Computed values

We ran ωB97M-V/C-PCM//B3LYP-D4 on the aqueous cleavage of the B-O bond of B(OH)2-OSi(OH)3 (a cluster model of borosilicate glass) by HF with H3PO4 (with 3 extra waters treated explicitly, 1 mol L⁻¹ preassembled etchant, via an associative path other than the lowest path identified) (remark: this method missed its lab check) and found that its Gibbs energy barrier at 25 °C (largest rise from the reactants or any minimum reached first) is 72.4 kJ/mol.

When the aqueous cleavage of the Si-Si bond of SiH2(OH)-SiH2PH2 (a cluster model of phosphorus-doped silicon) by HF2⁻ (extra explicit waters: 3, etchant: 1 M, mechanism: associative, path: alternative to the lowest found) is calculated with DLPNO-CCSD(T)/CBS//B3LYP-D4 plus ωB97M-V/SMD solvation (remark: this method missed its lab check), the Gibbs energy barrier at 25 °C (largest rise from the reactants or any minimum reached first) is 70.5 kJ/mol.

We ran PBE0-D3(BJ)/SMD//B3LYP-D4 on Sn-O bond breaking by F⁻(aq) in SnO2 modeled as a Sn(OH)3-OSn(OH)3 cluster (2 extra explicit H2O, [etchant] = 1 M, incoming ligand coordinates to the metal first) (remark: this method missed its lab check; the metal has fewer neighbors than in many solids, so may react far more easily than its film; the metal may hold too few waters; ωB97M-V's barriers on metals are below measured ones; forms with a further bridge, which can be much lower, were left out) and found that its Gibbs energy barrier at 25 °C (largest rise from the reactants or any minimum reached first) is 40.9 kJ/mol and its log10 of the Eyring rate per bond in s⁻¹ (25 °C, 1 mol/L of etchant) is 5.6.

When the breaking of the Si-N bond in a cluster model of SiCN, Si(CH3)(NH2)2-NHSiH3, on reaction with H3PO4 in the aqueous phase (plus 3 explicit H2O, etchant conc. 1 M, proceeding associatively) is calculated with ωB97M-V/SMD//B3LYP-D4 (remark: this method missed its lab check; probably overstates the barrier, as another protonated group would leave first; ωB97M-V's Si-N barriers are far below those from measured etch rates), the Gibbs energy barrier at 25 °C (largest rise from the reactants or any minimum reached first) is 62.6 kJ/mol and the log10 of the Eyring rate per bond in s⁻¹ (25 °C, 1 mol/L of etchant) is 1.8.

We ran r2SCAN-D4/SMD//B3LYP-D4 on the aqueous cleavage of the Si-Si bond of Si(OSiH3)3-SiH3 (a cluster model of silicon under its native oxide) by OH⁻ (3 further explicit waters, etchant at 1 mol/L, associative path) (remark: this method missed its lab check) and found that its Gibbs energy barrier at 25 °C (largest rise from the reactants or any minimum reached first) is 38.3 kJ/mol and its log10 of the Eyring rate per bond in s⁻¹ (25 °C, 1 mol/L of etchant) is 6.1.

We ran LC-ωPBE-D3(BJ)/SMD//B3LYP-D4 on the aqueous-phase reaction of OH⁻ with the hydrogen-terminated Si10 cage that cleaves the Si(OH)2-Si bond at an edge site representing the (100) surface (plus 3 explicit H2O, etchant conc. 1 M, proceeding associatively) (remark: this method missed its lab check) and found that its Gibbs energy barrier at 25 °C (largest rise from the reactants or any minimum reached first) is 65.7 kJ/mol and its log10 of the Eyring rate per bond in s⁻¹ (25 °C, 1 mol/L of etchant) is 1.3.

We ran r2SCAN-D4/SMD//B3LYP-D4 on Si-C bond breaking in the Si(CH2SiH3)2F-CH2SiH3 model cluster for SiC or SiCO (etch species: HF2⁻, solvent: water) (direct reaction in 1 M etchant without forming an adduct, 3 extra explicit solvent waters) (remark: this method missed its lab check; B3LYP-D4 and ωB97M-V disagree, so the saddle may be misplaced) and found that its Gibbs energy barrier at 25 °C (largest rise from the reactants or any minimum reached first) is 145.8 kJ/mol and its log10 of the Eyring rate per bond in s⁻¹ (25 °C, 1 mol/L of etchant) is -12.7.

We ran LC-ωPBE-D3(BJ)/SMD//B3LYP-D4 on aqueous Ge-H bond breaking on germanium (Ge(GeH3)F2-H cluster) with HF as the etching species (plus 3 explicit H2O, etchant conc. 1 M, proceeding associatively) (remark: this method missed its lab check; ωB97M-V's barriers for Ge and SiGe are far above those from measured etch rates) and found that its Gibbs energy barrier at 25 °C (largest rise from the reactants or any minimum reached first) is 124.4 kJ/mol and its log10 of the Eyring rate per bond in s⁻¹ (25 °C, 1 mol/L of etchant) is -9.0.

We ran ωB97M-V/C-PCM//B3LYP-D4 on Si–N bond cleavage by F⁻ in the silicon nitride cluster model Si(NH2)2F-NHSiH3 in aqueous solution (plus 6 explicit H2O, etchant conc. 1 M, proceeding associatively) (remark: this method missed its lab check; probably overstates the barrier, as another protonated group would leave first; ωB97M-V's Si-N barriers are far below those from measured etch rates) and found that its Gibbs energy barrier at 25 °C (largest rise from the reactants or any minimum reached first) is 71.0 kJ/mol and its log10 of the Eyring rate per bond in s⁻¹ (25 °C, 1 mol/L of etchant) is 0.4.

When the aqueous F⁻ etch step on SiN_x (cage cluster Si4(NH)6, Si-N bond broken at corner Si(NH2)-NH, other corners H-passivated) (plus 3 explicit H2O, etchant conc. 1 M, proceeding associatively) is calculated with LC-ωPBE-D3(BJ)/SMD//B3LYP-D4 (remark: this method missed its lab check; ωB97M-V's Si-N barriers are far below those from measured etch rates), the Gibbs energy barrier at 25 °C (largest rise from the reactants or any minimum reached first) is 57.1 kJ/mol and the log10 of the Eyring rate per bond in s⁻¹ (25 °C, 1 mol/L of etchant) is 2.8.

When the scission of the B–O bond in the borosilicate glass model cluster B(OH)F-OSi(OH)3 by aqueous OH⁻ (extra explicit waters: 3, etchant: 1 M, mechanism: associative, path: alternative to the lowest found) is calculated with LC-ωPBE-D3(BJ)/SMD//B3LYP-D4 (remark: this method missed its lab check), the Gibbs energy barrier at 25 °C (largest rise from the reactants or any minimum reached first) is 76.9 kJ/mol.

When the reaction Ti(OH)3-OTi(OH)3 + HO2⁻ (aq, Ti-O cleavage, anion O-O bond kept, TiO2 cluster model) (with 3 more explicit water molecules and 1 mol dm⁻³ etchant, entering group attaches to the metal first, not the most favourable route found) is calculated with ωB97M-V/C-PCM//B3LYP-D4 (remark: this method missed its lab check; the metal has fewer neighbors than in many solids, so may react far more easily than its film; the metal may hold too few waters; ωB97M-V's barriers on metals are below measured ones; forms with a further bridge, which can be much lower, were left out), the Gibbs energy barrier at 25 °C (largest rise from the reactants or any minimum reached first) is 60.9 kJ/mol.

When the aqueous cleavage of the Si-N bond of Si(OSi(OH)3)(OH)2-NHSiH3 (a cluster model of nitride with silica on it) by HF2⁻ (extra explicit waters: 3, etchant: 1 M, mechanism: associative, path: alternative to the lowest found) is calculated with LC-ωPBE-D3(BJ)/SMD//B3LYP-D4 (remark: this method missed its lab check; ωB97M-V's Si-N barriers are far below those from measured etch rates), the Gibbs energy barrier at 25 °C (largest rise from the reactants or any minimum reached first) is 48.6 kJ/mol.

We ran LC-ωPBE-D3(BJ)/SMD//B3LYP-D4 on the aqueous cleavage of the As-O bond of As(OH)2-OAs(OH)2 (a cluster model of the native oxide of a III-V compound of As) by OH⁻ (3 further explicit waters, etchant at 1 mol/L, associative path) (remark: this method missed its lab check) and found that its Gibbs energy barrier at 25 °C (largest rise from the reactants or any minimum reached first) is 58.6 kJ/mol and its log10 of the Eyring rate per bond in s⁻¹ (25 °C, 1 mol/L of etchant) is 2.5.

When the aqueous cleavage of the Si-C bond of Si(OH)3-C(SiH3)3 (a cluster model of SiC or SiCO) by OH⁻ (3 further explicit waters, etchant at 1 mol/L, associative path) is calculated with LC-ωPBE-D3(BJ)/SMD//B3LYP-D4 (remark: this method missed its lab check), the Gibbs energy barrier at 25 °C (largest rise from the reactants or any minimum reached first) is 72.2 kJ/mol and the log10 of the Eyring rate per bond in s⁻¹ (25 °C, 1 mol/L of etchant) is 0.1.

We ran PBE0-D3(BJ)/SMD//B3LYP-D4 on the aqueous cleavage of the Ge-S bond of Ge(OH)3-SGeH3 (a cluster model of sulfur-passivated germanium) by water (3 further explicit waters, in pure water, associative path) (remark: this method missed its lab check) and found that its Gibbs energy barrier at 25 °C (largest rise from the reactants or any minimum reached first) is 82.2 kJ/mol and its log10 of the Eyring rate per bond in s⁻¹ (25 °C, in pure water) is -1.6.